1T-TaSe2 (P-3m1, No. 164) was studied in LDA (VWN), where its density of states within about 0.2 eV of the Fermi level equals 0.518 states/eV per atom and its mean Fermi velocity equals 5.313 10⁵ m/s.

YScIn2N4 (I4/mmm, No. 139) (+4.5% shear deformation between [001] and [100]) was studied in DFT-PBE (remark: doubtful), where its density of states within about 0.2 eV of the Fermi level equals 0.013 states/eV per atom.